Simulation summary

DFT-r2SCAN run on Hg₆Si₂O₇ (C2/m) finished: strongest infrared line = 869 cm-1, strongest infrared line's intensity = 1988 km/mol, total infrared intensity = 11177 km/mol, highest polar longitudinal frequency = 1142 cm-1
r2SCAN + spin-orbit coupling run on Ag2AlBO4 (I-4) (remark: The undoped crystal's own electrons and holes change the coefficient by 10 μV/K or more up to 10¹⁸ per cm³ at 900 K, and the second set's often at heavier doping and lower temperature too. Those values hang on the gap, and on giving electrons and holes the same relaxation time. r2SCAN usually makes a gap too narrow. HSE06 gives these bands a gap of 2.44 eV; The holes are so heavy that they may hop rather than move in bands, which the calculation assumes) finished: undoped Seebeck coefficient (900 K) = -628 μV/K